{"formula": "4H-SiC", "sg": "P63mc", "case": "gallium on the silicon site complexed with an oxygen interstitial defect, 4H host, nearly Cs-symmetric S = 1/2 center at the silicon k site, net charge 0", "xc": "DD-PBE0 on HSE06 geometries", "total spin population on the C atoms [electrons]": 0.82, "total spin population on the Ga atoms [electrons]": 0.01, "total spin population on the O atoms [electrons]": 0.10, "total spin population on the Si atoms [electrons]": 0.07}
{"formula": "TiAl3", "sg": "I4/mmm", "case": "S trapped at a vacancy of Ti, S next to 3 Ti and 9 Al, one Al atom moved from its own site to a site of Ti, including the vacancy's formation, S taken from H2S with release of H2, removed Ti referred to the pure element", "xc": "PBEsol on rescaled r2SCAN geometries", "remark": "not checked against measurements", "solution energy E_sol excluding zero-point energy [eV]": 1.80, "solution energy including r2SCAN zero-point energy [eV]": 1.71}
{"formula": "RuCp2 on bare Cu(100)", "case": "0.99 intact molecules per nm²", "xc": "r2SCAN+rVV10", "remark": "this method missed its lab check; partly dissociated, with a bond stretched by over 18%", "energy of adsorption, negative when adsorption is favorable [eV]": -1.15}
{"formula": "bare rutile SnO2(110)", "case": "ligand transfer O* + MoF6 → O-MoF5* + F*, which hands F to a top Sn atom (originally bonded to 5 O), 1.29 nm² cell", "xc": "RPBE//r2SCAN+rVV10", "remark": "not checked against measurements; sensitive to the slab's thickness", "adsorption energy E_ads prior to reaction, with negative values for exothermic adsorption [eV]": 0.01, "energy of reaction, separated reactants to product [eV]": -0.71, "reaction energy relative to the separated reactants, at the most favorable site found [eV]": -0.78}
{"formula": "gas-phase oxidative addition Rh(EtCp)(CO) + CH3OH → RhH(CH3O)(EtCp)(CO)", "xc": "ωB97M-V//ωB97X-D3(BJ)", "remark": "this method missed its lab check on activation energies", "singlet TS enthalpy relative to isolated reactants (T = 298 K) [kJ mol⁻¹]": 8.5}
{"formula": "Re", "sg": "P63/mmc", "case": "solute Fe atoms", "xc": "RPBE on r2SCAN geometries", "remark": "the same calculation in r2SCAN missed its lab check on differences between solutes", "activation energy for vacancy-mediated diffusion at equilibrium, referenced to the most stable site [eV]": 4.60}
{"formula": "formation of [Co(C3H4N2)2(OH)(H2O)2]⁺(aq) from [Co(C3H4N2)2(H2O)4]²⁺(aq) with release of H⁺ and H2O into solution", "case": "ligand, in any protonation state: imidazole", "xc": "ωB97M-V/SMD//B3LYP-D4 with 12 explicit outer waters", "remark": "this method missed its lab check; the method's mean absolute error on like measurements is 1.6 log units", "−log₁₀ Ka (T = 25 °C)": 10.7, "standard molar Gibbs energy of reaction at 25 °C [kJ mol⁻¹]": 60.9}
{"formula": "diffusion of subsurface B toward the Al-terminated NiAl(100) surface", "case": "1.5 at./nm² of B, subsurface-to-surface migration between the most stable sites, starting depth up to 2.15 Å", "xc": "RPBE on rescaled rev-vdW-DF2 geometries", "remark": "not checked against measurements; a host atom moved far off its site; metastable, as a structure with a displaced host atom lies lower; the saddle leads to a state with a displaced host atom", "overall energy barrier without zero-point correction [eV]": 0.34}
{"formula": "gas-phase oxidative addition RhCp(CO) + HF → RhHCpF(CO)", "xc": "transition-state theory with Eckart tunneling on CCSD(T)//ωB97X-D3(BJ)", "remark": "the same calculation in ωB97M-V missed its lab check on rates; may be far slower at low pressure; its basis overbinds saddles with such heavy atoms, so the barrier is probably too low", "log10 of the high-pressure-limit rate constant (cm³ molecule⁻¹ s⁻¹) at 100 °C": -15.0, "log10 of the high-pressure-limit rate constant (cm³ molecule⁻¹ s⁻¹) at 200 °C": -14.6, "log10 of the high-pressure-limit rate constant (cm³ molecule⁻¹ s⁻¹) at 300 °C": -14.4, "log10 of the high-pressure-limit rate constant (cm³ molecule⁻¹ s⁻¹) at 400 °C": -14.2}
{"formula": "Co", "sg": "Fm-3m", "case": "Mn-F pair (Mn on Co's site and F off-centre on a vacant Co site), 108-site supercell", "xc": "PBEsol on rescaled r2SCAN geometries", "remark": "not checked against measurements; may include binding to the vacancy beside F; only an order of magnitude, with no vibrational entropy", "base-10 logarithm of the mass-action constant for pair formation at 100 °C (dilute solution, concentrations per host atom)": 4.2, "base-10 logarithm of the mass-action constant for pair formation at 400 °C (dilute solution, concentrations per host atom)": 2.6}
{"formula": "C1 Hf1", "sg": "Fm-3m", "case": "iridium on the hafnium site, rich limits from the elemental reference phases or the onset of spontaneous vacancy formation, neglecting secondary compound phases", "xc": "optB86b-vdW on r2SCAN geometries", "remark": "not checked against measurements", "heat of solution of bulk iridium at the Hf-rich limit [eV]": 3.83, "heat of solution of bulk iridium at the C-rich limit [eV]": 2.41}
{"formula": "Hf1 N1", "sg": "Fm-3m", "case": "isolated 1.35 nm thick (100) slab, 6-layer slab at 300 K, current in the [001] direction", "xc": "r2SCAN", "remark": "not checked against measurements", "ballistic-limit G/W (chemical potential shift Δμ = -0.2 eV) [G₀/nm]": 14.7, "ballistic-limit G/W (chemical potential shift Δμ = -0.1 eV) [G₀/nm]": 14.6, "ballistic-limit G/W (chemical potential shift Δμ = +0.1 eV) [G₀/nm]": 14.6, "ballistic-limit G/W (chemical potential shift Δμ = +0.2 eV) [G₀/nm]": 14.6}
{"formula": "the reaction Al(CH3)3* → Al(CH3)2* + CH3* on Al/Cu-terminated η2-CuAl(001) (axes b < c < a)", "xc": "optB88-vdW//rev-vdW-DF2", "remark": "the same calculation in rev-vdW-DF2 missed its lab check", "energy barrier for the surface reaction from the adsorbed initial state [eV]": 0.03, "saddle-point energy with respect to the gaseous reactant [eV]": -1.23}
{"formula": "Sn-doped polar orthorhombic ZrO2 (Pca2₁) with Sn on 6.25% of cation sites", "case": "(001)-oriented film, ε = -2% (biaxial), one Zr30Sn2O64 special quasirandom structure, monodomain, x1 along the long cell axis, x3 along P referenced to fluorite", "xc": "LDA", "remark": "not checked against measurements", "effective thin-film piezoelectric coefficient d33,f (substrate-clamped, along the surface normal) [pm/V]": -3.20}
{"formula": "amorphous oxide with a metal composition of In:Ga:Zn = 10:1:1", "case": "O atom (bonded to 3 In; 3.97 Å from the defect) at interstitial H (charge -1; as a hydroxyl; nearest metals In at 2.6 Å, In at 2.6 Å, In at 2.7 Å, In at 2.8 Å and In at 3.1 Å)", "xc": "HSE06 on r2SCAN geometries", "remark": "such values missed their lab check; a learned potential made the glass; it may ionize in a larger cell; metals trap two of the electrons, and in HSE06 such forms are almost never as stable as charge +1", "¹⁷O quadrupolar coupling constant C_Q [MHz]": 5.57}
{"formula": "formation of neutral [Ru(SO4)(H2O)5] and H⁺ from the [Ru(HSO4)(H2O)5]⁺ cation in water", "case": "ligand, in any protonation state: sulfate", "xc": "ωB97M-V/SMD//B3LYP-D4 with 12 explicit outer waters plus a DLPNO-CCSD(T) correction found without them", "remark": "the same calculation in ωB97M-V/SMD missed its lab check; the method's mean absolute error on like measurements is 1.9 log units", "−log₁₀ Ka (T = 25 °C)": 0.0}